DFT results

## hydroxylated monoclinic HfO$_{2}$($\bar{1}$11) surface (2.3 terminal OH/nm², 2.3 bridging OH/nm²), surface Hf atom (bonded to 6 O, and to F of the adsorbate; 1.5 Å below the adsorbate-free surface's top heavy atom; one of 2 alike) beside reacted F2 (split into 2 × F (on Hf)), at a coverage of 0.76/nm²
r²SCAN+rVV10 results
remark: other products may be lower
minimum bond distance r$_{min}$(Hf–O): 2.01 Å
maximum Hf–O bond length: 2.30 Å
length of the Hf-F bond to the adsorbed species: 1.99 Å

## β-Si3N4(0001) with 6.0 NH2 and 6.0 NH per nm², Hf atom (bonded to 4 O, and to N of the surface) of intact adsorbed Hf(OEt)4, coverage 0.67 per nm²
r²SCAN+rVV10 results
minimum bond distance r$_{min}$(Hf–O): 1.93 Å
maximum Hf–O bond length: 2.00 Å
bond length between adsorbate Hf and surface N: 2.35 Å
height h above the top non-H atom of the adsorbate-free slab: 2.3 Å